DFT results

Crystal & Symmetry & System & Method & Remark & Result \\
\hline
m-Hf$_{0.5}$Zr$_{0.5}$O$_{2}$ (100) slab in vacuum (P21/c, 6 cation layers) & - & Hf and Zr planes interleaved one by one, 1×2 periodic cell, both faces bare & r²SCAN on r²SCAN+rVV10 geometries & not checked against measurements & γ$_{surf}$ (mean of both faces) 1.8 J m-2; E$_{rel}$ (reference: bulk monoclinic P21/c) 523.9 meV per cation; absolute value of the vacuum-level discontinuity across the film 0.00 eV \\
freestanding (110)-oriented tetragonal ZrO$_{2}$ (P42/nmc) thin film with a thickness of 7 cation layers & - & indices based on a 3.6 × 3.6 × 5.2 Å unit cell, bare surfaces & PBEsol on r²SCAN+rVV10 geometries & not checked against measurements; it may have no barrier to the lower form; only metastable & γ$_{surf}$ (mean of both faces) 1.8 J m-2; E$_{rel}$ (reference: bulk monoclinic P21/c) 497.7 meV per cation; absolute value of the vacuum-level discontinuity across the film 0.01 eV \\
freestanding HfO$_{2}$ membrane with (011) faces and 8 cation layers, derived from the polar oIII polymorph (Pca2_1) & - & substitutional N (positive side) and F (negative side) on O sites, 1 of each per 37 Å², polar c-axis & one-shot HSE06 on r²SCAN+rVV10 orbitals and geometries & not checked against measurements & γ$_{surf}$ (mean of both faces, relative to the crystal and free HF and NH3 and H2O at 0 K) 1.7 J m-2; energy relative to the bulk monoclinic (P21/c) phase and free HF and NH3 and H2O at 0 K 566.4 meV per cation; total energy of the corresponding bulk phase relative to the bulk m-phase (P21/c) 71.9 meV per cation \\
titanium monosilicide(111) surface & Pnma & outer planes as cut: Ti/Si/Ti/Si at depths of 0.0/0.3/0.4/1.0 Å, axes: 6.5 × 3.6 × 5.0 Å & RPBE//rev-vdW-DF2 & not checked against measurements & γ$_{surf}$ 2.1 J m-2 \\
freestanding (001)-oriented rutile TiO$_{2}$ (P42/mnm) film 10 cation layers thick & - & biaxial strain ε = +2%, bare surfaces & r²SCAN+rVV10 & not checked against measurements & γ$_{surf}$ (mean of both faces, relative to the equally strained crystal) 1.6 J m-2; absolute value of the vacuum-level discontinuity across the film 0.03 eV \\